Calculated properties

According to DFT (LDA), Zn2LiRu (P4/mmm) has a volume of 12.6 Å³/atom. At the DFT (r2SCAN) level, Bi4Sc7Zr (I-42m) (lattice fixed to that of ZrSc7Sb4) shows a mean distance to the nearest neighbour of 2.957 Å and a mean distance from the Bi site to its 9 nearest neighbours of 3.030 Å. At the DFT (LDA) level, NbTaPbO6 (Cm) shows a hole mass (harmonic mean over directions) of 0.701 m_e. At the DFT (r2SCAN) level, LiMgIrSn (F-43m) shows a phonon-limited resistivity at 300 K of 10.4 μΩ cm. According to DFT (r2SCAN), Zn2Be3Se2Te3 (R3m) has a density of 5.097 g/cm³, a mean distance to the nearest neighbour of 2.395 Å, a lattice constant a of 4.005 Å, a lattice constant c of 49.15 Å and a mean distance from the Be site to its 4 nearest neighbours of 2.420 Å. According to DFT (LDA), cinnabar-type CdTe (remark: doubtful: the gap is so narrow that the bands may be crossed or inverted) has a theoretical band gap of 0.07 eV. Experiment gives CdTe (sphalerite, F-43m) a band gap of 1.5 eV (at Γ). According to EAM (force field), MgZrCo4 (F-43m) has a lowest optical phonon at the zone centre (negative if imaginary) of 102.2 cm⁻¹. At the hybrid DFT (HSE06) level, Al4RhNiPt2Ir4 (I4mm) shows a density of states within about 0.4 eV of the Fermi level of 0.538 states/eV per atom, a shear modulus (Hill average) of 96.15 GPa, a Young's modulus (Hill average) of 255.0 GPa, an energy of mixing from Ir2PtNiAl2 and Ir2PtRhAl2 in the P4mm structure of 24.12 meV/atom, a Poisson's ratio (Hill average) of 0.326 and a longitudinal speed of sound in a polycrystal of 5.051 km/s. At the SevenNet-l3i5 (machine-learned potential) level, ordered Hg0.25Mg0.75S0.5Te0.5 (P3m1) shows a volume of 29.3 Å³/atom. According to LAK, Cu2NiFe (I-4m2) has a theoretical band gap of 0.00 eV. According to DFT (PBEsol), B7NP6 (R3) (lattice fixed to that of B7NAs6) has a static permittivity of 9.9. According to HSEsol+SOC, HgMg3O4 (P-4m2) has a mean electron mass of 0.36 m_e. According to DFT (r2SCAN), LaCaCsCl6 (P312) (lattice fixed to that of CsCaLaBr6) has a mean distance to the nearest neighbour of 2.920 Å and a mean distance from the Cl site to its 2 nearest neighbours of 2.821 Å. According to PET-OMat-S (machine-learned potential), Zr2Pt2AlSb (I-42d) has a lowest optical phonon at the zone centre (negative if imaginary) of 97.96 cm⁻¹. According to SCAN0, wurtzite BeS (-0.75% equibiaxial strain in (11-20)) has a theoretical smallest direct gap of 7.255 eV, an energy relative to the unstrained cell of 1.208 meV/atom and a mean in-plane stress, positive in tension of -1.829 GPa. At the DFT (r2SCAN) level, Sc2Te (P63/mmc) shows a density of 4.563 g/cm³, a mean distance to the nearest neighbour of 2.922 Å, a lattice constant a of 3.767 Å, a lattice constant c of 12.88 Å and a mean distance from the Te site to its 6 nearest neighbours of 2.922 Å.